Calculated properties

Compound	Method	Remark	Result
amorphous Ge18S67.2Se14.8	HSE06 hybrid DFT	a learned potential made the glass	calculated band gap Eg excluding band-tail states 3.05 eV
a-(ZnO)0.663(Ga2O3)0.205(HfO2)0.133	r2SCAN+rVV10	a learned potential made the glass	density 5.966 g/cm³; E 103 GPa; mean cationic coordination number ⟨CN⟩ 4.52; average bond length d_avg 1.971 Å; formation energy per atom -2.03 eV/atom
amorphous Hf85Lu15 oxynitride with 50% N	r2SCAN meta-GGA	a learned potential made the glass	static relative permittivity 25.5
a-(La2O3)0.722(Sc2O3)0.13(ZrO2)0.148	r2SCAN with HSE06's shift	a learned potential made the glass	calculated E_Tauc 5.06 eV; refractive index (633 nm) 2.097
a-As28Sb8Te40Se24 (at.%)	r2SCAN meta-GGA	a learned potential made the glass	static relative permittivity 21.8
a-As10Sb45P15Te30 (at.%)	r2SCAN+rVV10	a learned potential made the glass	density 5.648 g/cm³; E 27.7 GPa; mean coordination number (MCN) 2.83; average bond length d_avg 2.753 Å; formation energy per atom 0.0770 eV/atom
a-Ge28Te22S50 (at.%)	r2SCAN with HSE06's shift	a learned potential made the glass; this method failed a lab check: Tauc gap, between like materials	calculated E_Tauc 1.25 eV
amorphous Ge29Se71	r2SCAN+rVV10	a learned potential made the glass	density 4.091 g/cm³; E 13.7 GPa; mean coordination number (MCN) 2.58; average bond length d_avg 2.377 Å; formation energy per atom -0.179 eV/atom
amorphous Hf63Al37 oxynitride with 50% N	r2SCAN meta-GGA	a learned potential made the glass	static relative permittivity 18.9
a-GeO2–SiO2 (50 mol% GeO2, 50 mol% SiO2)	r2SCAN with HSE06's shift	a learned potential made the glass	calculated E_Tauc 5.57 eV; refractive index (633 nm) 1.536
amorphous C60B40 at 2.597 g/cm³	r2SCAN+rVV10	a learned potential made the glass	E 364 GPa; mean coordination number (MCN) 3.84; average bond length d_avg 1.587 Å; formation energy per atom 0.435 eV/atom; hydrostatic stress (compression positive) 5.2 GPa
a-B37N31C27H5 (mass density 2.925 g cm⁻³)	r2SCAN+rVV10	a learned potential made the glass	E 457 GPa